Computed values

Compound & Space group & System & Theory & Calculated band gap [eV] \\
\hline
BaCaCdSb2 & Cmc21 & - & HSE12s & 0.74 \\
HfTiSi4 & F222 & (110) surface, 6.3 Å film & LDA & 0.00 \\